Simulation summary

scalar-relativistic r2SCAN gives a two-atom system of uncharged Na and Br in free space (lowest-energy state found, ratio of the interatomic potential to the unscreened nuclear repulsion) (remark: not checked against measurements) a screening function at an interatomic distance of 0.5 Å of 0.0716, a screening function at an interatomic distance of 0.6 Å of 0.0504, a screening function at an interatomic distance of 0.7 Å of 0.0345, a screening function at an interatomic distance of 0.8 Å of 0.0235, a screening function at an interatomic distance of 0.9 Å of 0.0164 and a screening function at an interatomic distance of 1 Å of 0.0118.

scalar-relativistic r2SCAN predicts that a two-atom system of uncharged Li and Ba in free space (lowest-energy state found, ratio of the interatomic potential to the unscreened nuclear repulsion) (remark: not checked against measurements) has a screening function at an interatomic distance of 2.4 Å of 0.000435, a screening function at an interatomic distance of 2.6 Å of 0.000191, a screening function at an interatomic distance of 2.8 Å of -8.78e-05 and a screening function at an interatomic distance of 3 Å of -0.000264.

scalar-relativistic r2SCAN gives an isolated pair of neutral Be and Zn atoms (lowest electronic state found, the interaction energy over the bare nuclei's repulsion) (remark: not checked against measurements) a screening function at an interatomic distance of 0.8 Å of 0.0255, a screening function at an interatomic distance of 0.9 Å of 0.0185, a screening function at an interatomic distance of 1 Å of 0.0139, a screening function at an interatomic distance of 1.1 Å of 0.0107, a screening function at an interatomic distance of 1.2 Å of 0.00816 and a screening function at an interatomic distance of 1.3 Å of 0.00621.

scalar-relativistic r2SCAN predicts that a two-atom system of uncharged Se and Pt in free space (lowest-energy state found, ratio of the interatomic potential to the unscreened nuclear repulsion) (remark: not checked against measurements; lacks spin-orbit coupling, which matters here) has a screening function at an interatomic distance of 1.1 Å of 0.00374, a screening function at an interatomic distance of 1.2 Å of 0.00249, a screening function at an interatomic distance of 1.3 Å of 0.00162, a screening function at an interatomic distance of 1.4 Å of 0.00102, a screening function at an interatomic distance of 1.5 Å of 0.000591 and a screening function at an interatomic distance of 1.6 Å of 0.000294.

scalar-relativistic r2SCAN predicts that an isolated pair of neutral Sr and Sb atoms (lowest electronic state found, the interaction energy over the bare nuclei's repulsion) (remark: not checked against measurements) has a screening function at an interatomic distance of 1.3 Å of 0.00362, a screening function at an interatomic distance of 1.4 Å of 0.00270, a screening function at an interatomic distance of 1.5 Å of 0.00200, a screening function at an interatomic distance of 1.6 Å of 0.00147, a screening function at an interatomic distance of 1.8 Å of 0.000788 and a screening function at an interatomic distance of 2 Å of 0.000387.

scalar-relativistic r2SCAN predicts that a two-atom system of uncharged Ga and Hf in free space (lowest-energy state found, ratio of the interatomic potential to the unscreened nuclear repulsion) (remark: not checked against measurements) has a screening function at an interatomic distance of 0.8 Å of 0.0110 and a screening function at an interatomic distance of 0.9 Å of 0.00747.

scalar-relativistic r2SCAN predicts that a two-atom system of uncharged In and Te in free space (lowest-energy state found, ratio of the interatomic potential to the unscreened nuclear repulsion) (remark: not checked against measurements) has a screening function at an interatomic distance of 0.8 Å of 0.0158, a screening function at an interatomic distance of 0.9 Å of 0.0114, a screening function at an interatomic distance of 1 Å of 0.00801, a screening function at an interatomic distance of 1.1 Å of 0.00560, a screening function at an interatomic distance of 1.2 Å of 0.00391 and a screening function at an interatomic distance of 1.3 Å of 0.00274.

scalar-relativistic r2SCAN gives a two-atom system of uncharged Cu and Ag in free space (lowest-energy state found, ratio of the interatomic potential to the unscreened nuclear repulsion) (remark: not checked against measurements) a screening function at an interatomic distance of 0.7 Å of 0.0217, a screening function at an interatomic distance of 0.8 Å of 0.0149, a screening function at an interatomic distance of 0.9 Å of 0.0104, a screening function at an interatomic distance of 1 Å of 0.00735, a screening function at an interatomic distance of 1.1 Å of 0.00514 and a screening function at an interatomic distance of 1.2 Å of 0.00354.

scalar-relativistic r2SCAN gives an isolated pair of neutral Rb and Ta atoms (lowest electronic state found, the interaction energy over the bare nuclei's repulsion) (remark: not checked against measurements) a screening function at an interatomic distance of 0.35 Å of 0.0826, a screening function at an interatomic distance of 0.4 Å of 0.0646, a screening function at an interatomic distance of 0.45 Å of 0.0513, a screening function at an interatomic distance of 0.5 Å of 0.0408, a screening function at an interatomic distance of 0.6 Å of 0.0256 and a screening function at an interatomic distance of 0.7 Å of 0.0168.

scalar-relativistic r2SCAN gives an isolated pair of neutral He and Rh atoms (lowest electronic state found, the interaction energy over the bare nuclei's repulsion) (remark: not checked against measurements) a screening function at an interatomic distance of 0.7 Å of 0.0355, a screening function at an interatomic distance of 0.8 Å of 0.0243, a screening function at an interatomic distance of 0.9 Å of 0.0166, a screening function at an interatomic distance of 1 Å of 0.0111, a screening function at an interatomic distance of 1.1 Å of 0.00732 and a screening function at an interatomic distance of 1.2 Å of 0.00472.

scalar-relativistic r2SCAN predicts that a two-atom system of uncharged O and Zr in free space (lowest-energy state found, ratio of the interatomic potential to the unscreened nuclear repulsion) (remark: not checked against measurements; r2SCAN's free Zr atom has a configuration that isn't the lowest in CCSD(T)) has a screening function at an interatomic distance of 0.8 Å of 0.0212, a screening function at an interatomic distance of 0.9 Å of 0.0132, a screening function at an interatomic distance of 1 Å of 0.00783, a screening function at an interatomic distance of 1.1 Å of 0.00427, a screening function at an interatomic distance of 1.2 Å of 0.00180 and a screening function at an interatomic distance of 1.3 Å of 4.82e-05.

scalar-relativistic r2SCAN predicts that an isolated pair of neutral Sc and Ga atoms (lowest electronic state found, the interaction energy over the bare nuclei's repulsion) (remark: not checked against measurements) has a screening function at an interatomic distance of 1.1 Å of 0.00736, a screening function at an interatomic distance of 1.2 Å of 0.00520, a screening function at an interatomic distance of 1.3 Å of 0.00367, a screening function at an interatomic distance of 1.4 Å of 0.00259, a screening function at an interatomic distance of 1.5 Å of 0.00183 and a screening function at an interatomic distance of 1.6 Å of 0.00128.

scalar-relativistic r2SCAN gives a two-atom system of uncharged K and Rb in free space (lowest-energy state found, ratio of the interatomic potential to the unscreened nuclear repulsion) (remark: not checked against measurements) a screening function at an interatomic distance of 1.2 Å of 0.00844, a screening function at an interatomic distance of 1.3 Å of 0.00660, a screening function at an interatomic distance of 1.4 Å of 0.00514, a screening function at an interatomic distance of 1.5 Å of 0.00401, a screening function at an interatomic distance of 1.6 Å of 0.00312 and a screening function at an interatomic distance of 1.8 Å of 0.00187.

scalar-relativistic r2SCAN predicts that a neutral Bi atom interacting with a second neutral Bi atom in vacuum (lowest-energy state found, ratio of the interatomic potential to the unscreened nuclear repulsion) (remark: not checked against measurements) has a screening function at an interatomic distance of 0.45 Å of 0.0398, a screening function at an interatomic distance of 0.5 Å of 0.0312, a screening function at an interatomic distance of 0.6 Å of 0.0203, a screening function at an interatomic distance of 0.7 Å of 0.0138, a screening function at an interatomic distance of 0.8 Å of 0.00954 and a screening function at an interatomic distance of 0.9 Å of 0.00671.

scalar-relativistic r2SCAN gives a two-atom system of uncharged C and Lu in free space (lowest-energy state found, ratio of the interatomic potential to the unscreened nuclear repulsion) (remark: not checked against measurements) a screening function at an interatomic distance of 1.1 Å of 0.00393, a screening function at an interatomic distance of 1.2 Å of 0.00235, a screening function at an interatomic distance of 1.3 Å of 0.00126, a screening function at an interatomic distance of 1.4 Å of 0.000486, a screening function at an interatomic distance of 1.5 Å of -6.65e-05 and a screening function at an interatomic distance of 1.6 Å of -0.000456.

scalar-relativistic r2SCAN gives a two-atom system of uncharged Be and Zr in free space (lowest-energy state found, ratio of the interatomic potential to the unscreened nuclear repulsion) (remark: not checked against measurements) a screening function at an interatomic distance of 0.35 Å of 0.151, a screening function at an interatomic distance of 0.4 Å of 0.123, a screening function at an interatomic distance of 0.45 Å of 0.100, a screening function at an interatomic distance of 0.5 Å of 0.0828 and a screening function at an interatomic distance of 0.6 Å of 0.0580.

scalar-relativistic r2SCAN predicts that a two-atom system of uncharged B and K in free space (lowest-energy state found, ratio of the interatomic potential to the unscreened nuclear repulsion) (remark: not checked against measurements) has a screening function at an interatomic distance of 1.3 Å of 0.00786, a screening function at an interatomic distance of 1.4 Å of 0.00591, a screening function at an interatomic distance of 1.5 Å of 0.00442, a screening function at an interatomic distance of 1.6 Å of 0.00322, a screening function at an interatomic distance of 1.8 Å of 0.00133 and a screening function at an interatomic distance of 2 Å of -7.68e-05.

scalar-relativistic r2SCAN predicts that an isolated pair of neutral He and Zn atoms (lowest electronic state found, the interaction energy over the bare nuclei's repulsion) (remark: not checked against measurements) has a screening function at an interatomic distance of 0.25 Å of 0.229, a screening function at an interatomic distance of 0.3 Å of 0.178, a screening function at an interatomic distance of 0.35 Å of 0.140, a screening function at an interatomic distance of 0.4 Å of 0.113, a screening function at an interatomic distance of 0.45 Å of 0.0928 and a screening function at an interatomic distance of 0.5 Å of 0.0775.

scalar-relativistic r2SCAN gives an isolated pair of neutral Lu and Ir atoms (lowest electronic state found, the interaction energy over the bare nuclei's repulsion) (remark: not checked against measurements; lacks spin-orbit coupling, which matters here) a screening function at an interatomic distance of 1.8 Å of -3.96e-05 and a screening function at an interatomic distance of 2 Å of -0.000118.

scalar-relativistic r2SCAN gives a two-atom system of uncharged Ti and Zn in free space (lowest-energy state found, ratio of the interatomic potential to the unscreened nuclear repulsion) (remark: not checked against measurements) a screening function at an interatomic distance of 0.5 Å of 0.0605, a screening function at an interatomic distance of 0.6 Å of 0.0381, a screening function at an interatomic distance of 0.7 Å of 0.0254 and a screening function at an interatomic distance of 0.8 Å of 0.0177.

scalar-relativistic r2SCAN predicts that an isolated pair of neutral Mn and Ir atoms (lowest electronic state found, the interaction energy over the bare nuclei's repulsion) (remark: not checked against measurements; lacks spin-orbit coupling, which matters here) has a screening function at an interatomic distance of 1.6 Å of 0.000190, a screening function at an interatomic distance of 1.8 Å of -5.99e-05 and a screening function at an interatomic distance of 2 Å of -0.000175.

scalar-relativistic r2SCAN gives a neutral In atom interacting with a second neutral In atom in vacuum (lowest-energy state found, ratio of the interatomic potential to the unscreened nuclear repulsion) (remark: not checked against measurements) a screening function at an interatomic distance of 1.4 Å of 0.00197, a screening function at an interatomic distance of 1.5 Å of 0.00137, a screening function at an interatomic distance of 1.6 Å of 0.000943, a screening function at an interatomic distance of 1.8 Å of 0.000428, a screening function at an interatomic distance of 2 Å of 0.000160 and a screening function at an interatomic distance of 2.2 Å of 1.76e-05.

scalar-relativistic r2SCAN predicts that an isolated pair of neutral Mn and Pt atoms (lowest electronic state found, the interaction energy over the bare nuclei's repulsion) (remark: not checked against measurements; lacks spin-orbit coupling, which matters here) has a screening function at an interatomic distance of 1.6 Å of 0.000278, a screening function at an interatomic distance of 1.8 Å of -5.74e-05 and a screening function at an interatomic distance of 2 Å of -0.000211.

scalar-relativistic r2SCAN predicts that a two-atom system of uncharged Zn and Pb in free space (lowest-energy state found, ratio of the interatomic potential to the unscreened nuclear repulsion) (remark: not checked against measurements; lacks spin-orbit coupling, which matters here) has a screening function at an interatomic distance of 1.8 Å of 0.000271, a screening function at an interatomic distance of 2 Å of 9.11e-05, a screening function at an interatomic distance of 2.2 Å of 1.55e-06 and a screening function at an interatomic distance of 2.4 Å of -3.96e-05.

scalar-relativistic r2SCAN gives a two-atom system of uncharged Ar and Sr in free space (lowest-energy state found, ratio of the interatomic potential to the unscreened nuclear repulsion) (remark: not checked against measurements) a screening function at an interatomic distance of 2 Å of 0.000950, a screening function at an interatomic distance of 2.2 Å of 0.000527, a screening function at an interatomic distance of 2.4 Å of 0.000298, a screening function at an interatomic distance of 2.6 Å of 0.000179, a screening function at an interatomic distance of 2.8 Å of 0.000116 and a screening function at an interatomic distance of 3 Å of 8.2e-05.

scalar-relativistic r2SCAN gives a two-atom system of uncharged Nb and Hg in free space (lowest-energy state found, ratio of the interatomic potential to the unscreened nuclear repulsion) (remark: not checked against measurements) a screening function at an interatomic distance of 0.8 Å of 0.0121, a screening function at an interatomic distance of 0.9 Å of 0.00829, a screening function at an interatomic distance of 1 Å of 0.00573, a screening function at an interatomic distance of 1.1 Å of 0.00402, a screening function at an interatomic distance of 1.2 Å of 0.00286 and a screening function at an interatomic distance of 1.3 Å of 0.00205.

scalar-relativistic r2SCAN predicts that a two-atom system of uncharged Cr and Pb in free space (lowest-energy state found, ratio of the interatomic potential to the unscreened nuclear repulsion) (remark: not checked against measurements; lacks spin-orbit coupling, which matters here) has a screening function at an interatomic distance of 1 Å of 0.00674, a screening function at an interatomic distance of 1.1 Å of 0.00496, a screening function at an interatomic distance of 1.2 Å of 0.00364, a screening function at an interatomic distance of 1.3 Å of 0.00264, a screening function at an interatomic distance of 1.4 Å of 0.00189 and a screening function at an interatomic distance of 1.5 Å of 0.00132.

scalar-relativistic r2SCAN predicts that a two-atom system of uncharged V and Re in free space (lowest-energy state found, ratio of the interatomic potential to the unscreened nuclear repulsion) (remark: not checked against measurements) has a screening function at an interatomic distance of 0.3 Å of 0.116, a screening function at an interatomic distance of 0.35 Å of 0.0902, a screening function at an interatomic distance of 0.4 Å of 0.0702, a screening function at an interatomic distance of 0.45 Å of 0.0551, a screening function at an interatomic distance of 0.5 Å of 0.0439 and a screening function at an interatomic distance of 0.6 Å of 0.0286.

scalar-relativistic r2SCAN predicts that a two-atom system of uncharged H and Cs in free space (lowest-energy state found, ratio of the interatomic potential to the unscreened nuclear repulsion) (remark: not checked against measurements) has a screening function at an interatomic distance of 1.2 Å of 0.0118, a screening function at an interatomic distance of 1.3 Å of 0.00840, a screening function at an interatomic distance of 1.4 Å of 0.00569, a screening function at an interatomic distance of 1.5 Å of 0.00346, a screening function at an interatomic distance of 1.6 Å of 0.00159 and a screening function at an interatomic distance of 1.8 Å of -0.00133.

scalar-relativistic r2SCAN gives a two-atom system of uncharged K and Ru in free space (lowest-energy state found, ratio of the interatomic potential to the unscreened nuclear repulsion) (remark: not checked against measurements) a screening function at an interatomic distance of 2 Å of 0.000127, a screening function at an interatomic distance of 2.2 Å of 7.91e-06, a screening function at an interatomic distance of 2.4 Å of -8.7e-05 and a screening function at an interatomic distance of 2.6 Å of -0.000180.

scalar-relativistic r2SCAN predicts that a two-atom system of uncharged Na and Tc in free space (lowest-energy state found, ratio of the interatomic potential to the unscreened nuclear repulsion) (remark: not checked against measurements; r2SCAN's free Tc atom has a configuration that isn't the lowest in CCSD(T)) has a screening function at an interatomic distance of 1.4 Å of 0.00333, a screening function at an interatomic distance of 1.5 Å of 0.00239, a screening function at an interatomic distance of 1.6 Å of 0.00176, a screening function at an interatomic distance of 1.8 Å of 0.000905, a screening function at an interatomic distance of 2 Å of 0.000380 and a screening function at an interatomic distance of 2.2 Å of 4.87e-05.

scalar-relativistic r2SCAN gives a two-atom system of uncharged B and Ni in free space (lowest-energy state found, ratio of the interatomic potential to the unscreened nuclear repulsion) (remark: not checked against measurements) a screening function at an interatomic distance of 0.8 Å of 0.0185, a screening function at an interatomic distance of 0.9 Å of 0.0112, a screening function at an interatomic distance of 1 Å of 0.00652, a screening function at an interatomic distance of 1.1 Å of 0.00331, a screening function at an interatomic distance of 1.2 Å of 0.00103 and a screening function at an interatomic distance of 1.3 Å of -0.000596.